We ran r²SCAN+rVV10 on Tl3BrCl2 [Immm] and found that its mean Bader basin volume (Tl) is 32.4 Å³, its mean Bader basin volume (Br) is 38.2 Å³ and its mean Bader basin volume (Cl) is 32.7 Å³.